Calculations on Lu1 O6 Sc2 Y1 (#123) (in the LaYSc2O6 lattice) with DFT (PBEsol) yield a mean distance to the nearest neighbour of 2.162 Å and a mean distance from the Lu site to its 12 nearest neighbours of 2.817 Å.